Simulation summary

Within DFT (r2SCAN), ordered Ga0.25Al0.75N [Pm, no. 6] is found to have a formation enthalpy of -1.4 eV per atom. Within r2SCAN+rVV10, spinel AgIn5S8 is found to have a net spin moment of 0.0 μ_B/atom. Within hybrid DFT (HSE06), AgMg2InSe4 [Cm] (temperature: 300) is found to have a lattice contribution to the thermal conductivity at 300 K, maximum over all directions (Boltzmann transport, HSE06) of 2.16 W/(m K), a HSE06-BTE average κ_lat at 300 K with no isotope scattering of 1.76 W/(m K), a 4ph share of the total scattering rate of heat-carrying phonons at 300 K (HSE06 phonon BTE) of 26.2 %, a mean free path above which phonons carry half of the heat at 300 K (Boltzmann transport, HSE06) of 15.7 nm, a phonon thermal conductivity along a at 300 K from the BTE with HSE06 force constants of 1.44 W/(m K) and a κ_lat along the b axis at 300 K from the phonon Boltzmann equation in HSE06 of 2.16 W/(m K). NaTbSe2 [R-3m, no. 166] was studied in PBEsol, with the gap widened to HSE06's (remark: 4f levels left out), where its ion-clamped dielectric constant (Eg increased to the HSE06 value) equals 5.5 and its total (electronic + ionic) dielectric constant with the gap shifted to that of HSE06 equals 16.1. Within DFT (r2SCAN), the (100) facet of LiSc4Ge4 [Pnma, no. 62] is found to have a surface energy σ of 1.2 J/m². The (150) facet of CePtSi2 [Cmcm, no. 63] was studied in DFT (r2SCAN), where its electron work function equals 3.9 eV. HfTa2AlC2 [P63/mmc] was studied in DFT (r2SCAN), where its volume per atom equals 14 Å^3/atom. Within hybrid DFT (HSE06), ordered Mg0.25Cd0.75S [P-43m, no. 215] is found to have a calculated min. direct gap of 2.65 eV, a ρ of 4.11 g/cm³ and an energy above the lowest-energy combination of other phases of 9 meV per atom.